r2SCAN on HSE06 geometries run on 4H-SiC (P63mc), O–S defect pair (O_C–S_C), 4H polytype, charge +1, spin 1/2, on the hexagonal site of C and the hexagonal site of C, about C1 symmetry, nucleus: Si with 3 C at 1.83 to 1.85 Å and 1 S at 2.18 Å, 3.05 Å from the atom with the most spin (remark: probably depends on the cell's size; sensitive to the k-mesh; rough, as it's sensitive to the k-mesh; the isotropic part lacks core polarization) finished: isotropic part of the ²⁹Si hyperfine tensor = -13.6 MHz, A_dip(²⁹Si) (A∥ = A_iso + 2A_dip) = -5.44 MHz